compound & space group & case & measured & theory & remark & result \\
\hline
Mn$_{6}$MoW$_{2}$ & Fmmm & - & - & r²SCAN & doubtful & mass per unit volume 10.28 g/cm^3; average nearest-neighbor distance 2.620 Å; lattice parameter along the a axis 4.482 Å; b 8.508 Å; cell parameter along the c axis 13.45 Å; mean interatomic distance between molybdenum and its 14 nearest neighbouring atoms 2.819 Å \\
CsAlC$_{2}$O$_{6}$ & R$\bar{3}$ & - & - & r²SCAN & - & mass per unit volume 3.538 g/cm^3; average nearest-neighbor distance 1.524 Å; lattice parameter along the a axis 4.731 Å; cell parameter along the c axis 20.33 Å; mean distance d$_{avg}$ of the 6 nearest atoms from the Cs site 3.039 Å \\
CsCl-type barium telluride & - & -1% isotropic strain within the (001) plane & unstrained BaTe (Fm-3m): density 5.13 g/cm³ (298 K) & r²SCAN & - & mass per unit volume 5.868 g/cm^3; average nearest-neighbor distance 3.652 Å; shortest Te–X distance (X in the first shell) 3.652 Å; longest Te bond length in the first coordination shell 3.652 Å; out-of-plane strain ε$_{⊥}$ for the (001) orientation 0.218 % \\
AgGeP$_{2}$ & I$\bar{4}$2d & - & - & r²SCAN & - & mass per unit volume 4.768 g/cm^3; average nearest-neighbor distance 2.369 Å; lattice parameter along the a axis 5.673 Å; cell parameter along the c axis 10.49 Å; mean distance d$_{avg}$ of the 4 nearest atoms from the Ag site 2.457 Å \\
Na2CdSnSe2S2 & C2 & - & - & r²SCAN & - & mass per unit volume 3.641 g/cm^3; average nearest-neighbor distance 2.552 Å; lattice parameter along the a axis 9.255 Å; b 10.44 Å; cell parameter along the c axis 6.547 Å; conventional unit cell angle β 134.0 deg \\
CaCu$_{2}$Sn & R$\bar{3}$m & - & - & r²SCAN & - & mass per unit volume 5.726 g/cm^3; average nearest-neighbor distance 2.668 Å; lattice parameter along the a axis 4.427 Å; cell parameter along the c axis 14.65 Å; mean distance d$_{avg}$ of the 10 nearest atoms from the Cu site 2.852 Å \\
ZnCd$_{3}$O$_{4}$ & P$\bar{4}$3m & - & - & r²SCAN & - & mass per unit volume 6.372 g/cm^3; average nearest-neighbor distance 2.067 Å; lattice parameter along the a axis 4.954 Å; mean interatomic distance between zinc and its 4 nearest neighbouring atoms 1.985 Å; mean interatomic distance between cadmium and its 4 nearest neighbouring atoms 2.204 Å \\
BaAsO$_{3}$ & R3m & - & - & HSE & - & mass per unit volume 4.906 g/cm^3; average nearest-neighbor distance 1.929 Å; lattice parameter along the a axis 5.671 Å; cell parameter along the c axis 18.98 Å; mean distance d$_{avg}$ of the 6 nearest atoms from the As site 2.207 Å \\
PbSi$_{3}$Ge$_{4}$ & Pm & - & - & r²SCAN & - & mass per unit volume 5.124 g/cm^3; average nearest-neighbor distance 2.430 Å; lattice parameter along the a axis 5.755 Å; b 4.046 Å; cell parameter along the c axis 8.100 Å; conventional unit cell angle β 90.06 deg \\
In$_{7}$NP$_{6}$ & I$\bar{4}$m2 & - & - & HSE & - & mass per unit volume 4.972 g/cm^3; average nearest-neighbor distance 2.482 Å; lattice parameter along the a axis 4.090 Å; cell parameter along the c axis 40.07 Å; mean distance d$_{avg}$ of the 4 nearest atoms from the In site 2.500 Å \\
Mg$_{3}$CdO$_{4}$ & C2/m & - & - & r²SCAN & - & mass per unit volume 5.019 g/cm^3; average nearest-neighbor distance 2.108 Å; lattice parameter along the a axis 10.22 Å; b 3.059 Å; cell parameter along the c axis 5.359 Å; conventional unit cell angle β 100.1 deg \\
BaSnN$_{2}$ & I$\bar{4}$2d & - & - & HSE & - & mass per unit volume 6.403 g/cm^3; average nearest-neighbor distance 2.239 Å; lattice parameter along the a axis 6.087 Å; cell parameter along the c axis 7.953 Å; mean distance d$_{avg}$ of the 4 nearest atoms from the Ba site 2.739 Å \\
Cu$_{3}$InSnSe$_{2}$ & R$\bar{3}$m & - & - & GGA-PBEsol & - & mass per unit volume 7.472 g/cm^3; average nearest-neighbor distance 2.498 Å; lattice parameter along the a axis 5.637 Å; cell parameter along the c axis 14.10 Å; mean distance d$_{avg}$ of the 2 nearest atoms from the Cu site 2.361 Å \\
LaNiSi$_{2}$ & R3m & - & - & r²SCAN & - & mass per unit volume 5.641 g/cm^3; average nearest-neighbor distance 2.507 Å; lattice parameter along the a axis 3.879 Å; cell parameter along the c axis 17.20 Å; mean distance d$_{avg}$ of the 11 nearest atoms from the La site 3.241 Å \\
hcp indium & P6$_{3}$/mmc & - & In (face-centred tetragonal, I4/mmm): density 7.31 g/cm³ (293 K) & GGA-PBEsol & - & mass per unit volume 7.399 g/cm^3; average nearest-neighbor distance 3.272 Å; shortest distance between indium and a neighbouring atom 3.272 Å \\
Hf$_{3}$ScN & Cmcm & - & - & r²SCAN & - & mass per unit volume 10.69 g/cm^3; average nearest-neighbor distance 2.369 Å; lattice parameter along the a axis 3.178 Å; b 12.10 Å; cell parameter along the c axis 9.604 Å; mean interatomic distance between scandium and its 11 nearest neighbouring atoms 3.161 Å \\
BaCuPF & P4/nmm & - & - & r²SCAN & - & mass per unit volume 5.384 g/cm^3; average nearest-neighbor distance 2.490 Å; lattice parameter along the a axis 4.136 Å; cell parameter along the c axis 9.046 Å; mean distance d$_{avg}$ of the 4 nearest atoms from the Cu site 2.360 Å \\
Pd3Ag & Pm-3m & -1.5% biaxial strain in the (001) plane & - & r²SCAN & - & mass per unit volume 11.60 g/cm^3; average nearest-neighbor distance 2.752 Å; shortest Ag–X distance (X in the first shell) 2.752 Å; longest Ag bond length in the first coordination shell 2.803 Å; out-of-plane strain ε$_{⊥}$ for the (001) orientation 2.104 % \\
MoTiCN & P2/m & - & - & GGA-PBEsol & - & mass per unit volume 7.234 g/cm^3; average nearest-neighbor distance 2.119 Å; lattice parameter along the a axis 5.219 Å; b 3.013 Å; cell parameter along the c axis 5.258 Å; conventional unit cell angle β 109.4 deg \\
CaHg2ZnS4 & P3m1 & - & - & r²SCAN & - & mass per unit volume 5.165 g/cm^3; average nearest-neighbor distance 2.497 Å; lattice parameter along the a axis 4.145 Å; cell parameter along the c axis 13.72 Å; mean distance d$_{avg}$ of the 4 nearest atoms from the Ca site 2.659 Å \\
HfSn3O8 & I-42m & - & - & r²SCAN & - & mass per unit volume 8.071 g/cm^3; average nearest-neighbor distance 2.012 Å; lattice parameter along the a axis 5.041 Å; cell parameter along the c axis 10.73 Å; mean interatomic distance between hafnium and its 4 nearest neighbouring atoms 2.084 Å; mean interatomic distance between tin and its 4 nearest neighbouring atoms 2.013 Å \\
NaSrCdBi & F-43m & - & - & r²SCAN & - & mass per unit volume 5.772 g/cm^3; average nearest-neighbor distance 3.430 Å; lattice parameter along the a axis 7.922 Å; mean distance d$_{avg}$ of the 8 nearest atoms from the Cd site 3.430 Å \\
SrZnIn$_{2}$Sn & I4mm & - & - & r²SCAN & - & mass per unit volume 6.260 g/cm^3; average nearest-neighbor distance 2.863 Å; lattice parameter along the a axis 4.785 Å; cell parameter along the c axis 11.62 Å; mean distance d$_{avg}$ of the 5 nearest atoms from the Zn site 2.721 Å \\
yttrium monoxide & P6$_{3}$/mmc & - & - & r²SCAN & - & mass per unit volume 6.201 g/cm^3; average nearest-neighbor distance 2.413 Å; lattice parameter along the a axis 3.382 Å; cell parameter along the c axis 5.672 Å; mean distance d$_{avg}$ of the 6 nearest atoms from the Y site 2.413 Å \\